Simulation summary

HSE06 gives the point defect $\mathrm{V_{Cd}}$ in CdGa$_4$As$_4$Se [R3m, #160] (remark: further charges may be stable) a trap level E$_t$ − E$_v$ (-/2-) of 0.48 eV and a trap depth E$_c$ − E$_t$ (-/2-) of 0.63 eV. r²SCAN + SOC predicts that MnN$_2$S$_2$ [P$\bar{1}$, #2] has a MAE/V of 0.065 MJ/m³ and a MAE of 0.038 meV per magnetic atom. HSE06 + SOC predicts that p-type carriers in cadmium monosulfide [R3m, #160] has a thermoelectric power (TEP) at 900 K with doping of 1e+20 per cubic centimetre of 337 uV/K. HSE06 predicts that Ta on Y's site in amorphous Y2O3 (mean over sites) (remark: this method failed its lab check; a learned potential made the glass) has a Hubbard correlation energy U_eff of the center with charge +1 of -0.19 eV. r²SCAN + SOC predicts that Sr$_2$IrO$_5$ [Pnma, #62] has an orbital moment μ$_L$ of Ir for spins parallel to the a axis of -0.028 Bohr magnetons and a m$_{orb}$(Ir) for M ∥ c of -0.033 Bohr magnetons. r²SCAN + SOC predicts that HgRuCl$_6$ [C2/m, #12] has a MAE/V of 0.14 MJ/m³ and a MAE of 0.17 meV per magnetic atom. HSE06 gives Pm on Hg's site in Cu2HgSiTeS3 [Cm] (remark: further charges may be stable; 4f levels left out) a trap level E$_t$ − E$_v$ (+/-) of 1.14 eV and a trap depth E$_c$ − E$_t$ (+/-) of 0.07 eV. r²SCAN + SOC gives La$_2$Ru$_3$Zn [R$\bar{3}$m, #166] a m$_{orb}$(La) for M ∥ c of -0.005 Bohr magnetons, a m$_{orb}$(Ru) for M ∥ c of 0.047 Bohr magnetons and an orbital moment μ$_L$ of Ru for spins parallel to the a axis of 0.044 Bohr magnetons.